PBE0-D3(BJ)//ωB97X-D3(BJ) gives the gas-phase dissociative electron attachment e⁻ + InMe(acac) → In(acac) + CH3⁻ (acac: acetylacetonato) (remark: not checked against measurements) a thermochemical threshold energy at 0 K of 0.81 eV.

PBE0-D3(BJ)//ωB97X-D3(BJ) predicts that the splitting of a free CHFBr₂ molecule into neutral CHFBr and Br fragments (remark: not checked against measurements) has a bond dissociation energy at 0 K of 2.71 eV.

DFT-r2SCAN gives the tetragonal (P42/nmc) phase of Hf₀.₅Zr₀.₅O₂ doped with Ba on 3.12% of cation sites, with 1.56% of the O sites vacant for charge compensation (clamped to the polar phase's (001) plane at -3% biaxial strain, in its own lowest orientation, one quasi-random Zr16Hf15BaO63 cell) (remark: not checked against measurements; the tetragonal cell is distorted, and is tetragonal only on average) a shortest edge of the pseudocubic cell of 4.903 Å, a middle edge of the pseudocubic cell of 5.130 Å and a longest edge of the pseudocubic cell of 5.305 Å.

DFT-PBEsol gives the β-Ga₂O₃ (3̄11)-TB (remark: not checked against measurements) a work of separation of 2.34 J/m².

DD-PBE0 on HSE06 geometries gives the complex formed by a P substitutional on Si and an O substitutional on N in beta-silicon nitride in P6₃/m, #176 (charge -1, spin 1/2, on the N site with 3 Si at a mean 1.73 Å, about C1 symmetry, nucleus: N with 2 Si at 1.73 to 1.74 Å and 1 P at 1.76 Å, 1.76 Å from the atom with the most spin) (remark: this charge is never the stable one) an isotropic ¹⁴N hyperfine coupling a of 0.80 MHz, an axial ¹⁴N hyperfine coupling b (A∥ = a + 2b) of 2.48 MHz, a quadrupole coupling eQVzz/h of ¹⁴N of -2.87 MHz and a net spin on the atom (in its Voronoi cell) of 0.054 electrons.

DFT-PBEsol gives a single Cu adatom at a B-type step on Cu(111) with Sb in every other edge site (remark: the same calculation in r2SCAN+rVV10 missed its lab check on barriers; the adatom is metastable, as it's lower once it enters or rearranges the surface; it may sink or react before it hops; the added element's arrangement is assumed) a hopping barrier on the upper terrace of 0.085 eV, a hopping barrier along the step's foot of 0.293 eV, a barrier for descending the step by a hop, from its upper edge of 1.398 eV, a Ehrlich-Schwoebel barrier by a hop (descent saddle less terrace saddle) of 1.313 eV, a barrier for descending the step by exchange, from its upper edge of 0.264 eV and a Ehrlich-Schwoebel barrier by exchange (descent saddle less terrace saddle) of 0.179 eV.

LAK on r²SCAN geometries gives an O atom (bonded to 2 In and 1 Ga; 3.92 Å from the defect) at interstitial H (charge -1; as H on metal; nearest metals Zn at 1.7 Å, In at 2.0 Å, Ga at 2.4 Å, Zn at 3.0 Å and Ga at 3.1 Å) in amorphous InGaZnO₄ quenched at 3 K/ps (remark: such values missed their lab check; a learned potential made the glass; usually not the lowest form at this charge; the sign means little, as η is near 1) a quadrupole coupling C_Q of ¹⁷O of -4.13 MHz.

PBEsol ΔSCF on HSE06 geometries predicts that an O atom (bonded to 1 Ge at 1.85 Å and 2 Al at 1.89 to 1.90 Å; 1.3 Å into the amorphous Al2O3 from the interface) in a stack of Ge(001) with an overlayer of Al₂O₃ (remark: atoms' shifts narrowly missed their lab check; one small model of the interface) has a core-level O 1s binding-energy shift (relative to the mean line inside the amorphous Al2O3) of -0.33 eV, an initial-state part of the O 1s shift (relative to the mean line inside the amorphous Al2O3) of 0.71 eV and a final-state (screening) part of the O 1s shift (relative to the mean line inside the amorphous Al2O3) of -1.04 eV.

r²SCAN+rVV10 predicts that monoclinic (P21/c) Hf0.5Zr0.5O2 with Al on 6.25% of the cation sites and compensating vacancies on 1.56% of the O sites (clamped to the polar phase's (001) plane at +2% biaxial strain, in its own lowest orientation, one quasi-random Hf15Zr15Al2O63 cell) (remark: not checked against measurements) has an energy relative to the polar Pca21 film of -63.1 meV per formula unit.

r²SCAN + T-matrix and Boltzmann transport gives a La substitutional on Si in 3C-silicon carbide in F4̄3m, #216 (neutral, 1 unpaired electron, 1e20 defects/cm³) (remark: this method missed its lab check; leaves out scattering by the defect's spin or reorientation) a mean phonon-defect scattering rate from the force-constant change alone (2 THz) of 1.4 ns⁻¹, a mean phonon-defect scattering rate from the force-constant change alone (3 THz) of 14 ns⁻¹, a mean phonon-defect scattering rate from the force-constant change alone (4 THz) of 270 ns⁻¹, a mean phonon-defect scattering rate from the force-constant change alone (6 THz) of 180 ns⁻¹, a mean phonon-defect scattering rate from the force-constant change alone (8 THz) of 140 ns⁻¹ and a mean phonon-defect scattering rate from the force-constant change alone (12 THz) of 64 ns⁻¹.

PBEsol on HSE06 geometries predicts that an interstitial Sc atom in diamond cubic silicon in Fd3̄m, #227 (charge +1, spin 1, about C3v symmetry, nucleus: Si with 4 Si at 2.32 to 2.49 Å and 1 Sc at 2.51 Å, 2.51 Å from the atom with the most spin, mean of 3 alike) (remark: the ground state is unsure) has a net spin on the atom (in its Voronoi cell) of 0.042 electrons.

LAK + Boltzmann transport with a constant mean free path predicts that La3TiSb5 in P63/mcm (r2SCAN structure) (remark: not checked against measurements; without dispersion, so weakly bound layers or chains may lie too far apart) has a transverse orbital magnetoresistance Δρ/ρ (averaged over three axes, with field times mean free path at 100 T nm) of 3.4 %, a transverse orbital magnetoresistance Δρ/ρ (averaged over three axes, with field times mean free path at 1000 T nm) of 56 %, a longitudinal orbital magnetoresistance Δρ/ρ (averaged over three axes, with field times mean free path at 100 T nm) of 2.3 % and a longitudinal orbital magnetoresistance Δρ/ρ (averaged over three axes, with field times mean free path at 1000 T nm) of 31 %.

DFT-HSE06 predicts that silicon-doped Pca2_1 HfO₂ (6.25% of cation sites) with the dopants filling neighbouring cation planes perpendicular to the polar c axis successively (stress-free, Hf30Si2O64 cell, single domain, axis 1 the long one and 3 along the polarization as counted from fluorite) (remark: not checked against measurements) has an elastic constant C11 of 278 GPa, an elastic constant C22 of 384 GPa, an elastic constant C33 of 387 GPa, an elastic constant C23 of 123 GPa, an elastic constant C13 of 74 GPa and an elastic constant C12 of 110 GPa.

RPBE gives InP (indium phosphide) in F4̄3m, #216 (in tension along [110], other stresses relaxed) a true tensile stress (at 30% tensile strain) of 9.76 GPa.

r²SCAN-D4/SMD//B3LYP-D4 with no outer waters predicts that the aqueous conversion of [Hg(C2H5NO2)(OH)]⁺ (distorted T-shaped, singlet, ligand bound by 1 amine N and 1 carboxyl O, protonated at carboxyl O) to [Hg(C2H5NO2)(OH)(H2O)]⁺ (T-shaped, singlet, ligand bound by 1 carboxyl O, protonated at amine N) (balanced by liquid water; ligand, in any protonation state: glycinate) (remark: not checked against measurements) has a standard Gibbs energy change at 25 °C of 3.1 kJ/mol.

r²SCAN ΔSCF on HSE06 geometries predicts that the mean line of the regular Ge atoms inside the amorphous GeO2 in a stack of GeO₂ on (001) germanium (model 2) (remark: one small model of the interface; includes this model's interface dipole) has a core-level Ge 2p binding-energy shift (relative to the mean line inside the Ge) of 2.20 eV.